Computed values

| crystal | symmetry | case | theory | remark | result |
|---|---|---|---|---|---|
| Cd1 Mg1 O4 Zn2 | Cmmm | substitutional Cl on the O site (next to 2 Cd, 2 Mg and 2 Zn), 1 out of 16 | rMS-RPBEl | - | theoretical widest gap in the density of states around EF 0.780 eV; theoretical energy gap between occupied and unoccupied states 0.000 eV |
| Ru1 Zr4 | I4/m | neutral Ru vacancy, 25-atom supercell | PBEsol+DMFT | - | largest long-lived d-shell local moment in the paramagnetic state 0.031 μ_B; highest instantaneous on-site magnetic moment of the d electrons 1.485 μ_B |
| Lu1 O4 V1 | - | (001) thin film, thickness t ≈ 8 Å (ordered-cell indices), S substitution at the outermost O sites | PBEsol+DMFT | - | largest long-lived d-shell local moment in the paramagnetic state 0.051 μ_B; highest instantaneous on-site magnetic moment of the d electrons 1.596 μ_B |
| As4 Be1 Cd1 Sn2 | C2 | - | PBEsol | - | average volume per atom 24.8 Å^3/atom |
| O6 Os1 Ru1 Sr1 | P312 | - | TASK | doubtful: a missing or small moment may come from starting with too little spin, or none | largest local spin magnetic moment μ_spin 0.002 μ_B |
| In2 Po5 | - | 2D sheet | HSE06 | - | conduction band minimum below the vacuum level 3.52 eV |
| ZnSeF | C2 | (100) surface, 13.6 Å film | r²SCAN | - | surface energy σ 0.37 J/m² |
| Cd2 Hg1 S3 | P6_3mc | neutral Cd vacancy (site 2 of 2), 36-atom supercell | mBEEF | doubtful: the moment doesn't fit the electron count, so bands are partly filled on this k-mesh | total spin magnetic moment of the cell 1.219 μ_B; largest local spin magnetic moment μ_spin 0.159 μ_B |
| As1 Y1 Zr1 | - | (100) thin film, thickness t ≈ 8 Å (ordered-cell indices), Tb substitution at the outermost Y sites | PBEsol | - | average nearest-neighbor distance 2.841 Å; thickness between the outermost atoms 6.318 Å; shortest interatomic distance between a substituted site and the remainder of the film 2.929 Å |
| Cr1 Ga1 Mg1 S4 | Imma | - | DD-r2SCANH | - | theoretical widest gap in the density of states around EF 2.051 eV; theoretical energy gap between occupied and unoccupied states 2.051 eV; largest local spin magnetic moment μ_spin 2.945 μ_B |
| Ag1 In1 Mg2 S4 | Cm | neutral Mg vacancy (site 2 of 2), supercell size: 32 atoms, reference: pure elements | HSE06 | doubtful: it includes the strain energy of another functional's geometry | formation energy 5.76 eV |
| BaMgCu | P4/nmm | - | PBEsol | - | average volume per atom 28.3 Å^3/atom |
| Rh3 Zn1 | P6_3/mmc | neutral H interstitial defect, Rh-rich limit, 24-atom supercell | HSE06 | doubtful: it includes the strain energy of another functional's geometry | formation energy -0.11 eV |
| ordered GaSe0.25S0.75 | C2/m | substitutional Pb on the Ga site (site 4 of 4), 1 out of 24 | HSE06+D3(BJ) | doubtful: it includes the strain energy of another functional's geometry | energy of substitution 2.39 eV |
| Ta3W2Mo2P7 | P3m1 | Ti substituting for W (site 1 of 2), 1 in 6 | HSE06 | doubtful: it includes the strain energy of another functional's geometry | energy of substitution -1.83 eV |
| CsPbBiCl6 | P312 | - | HSE06 | - | theoretical energy gap 4.40 eV |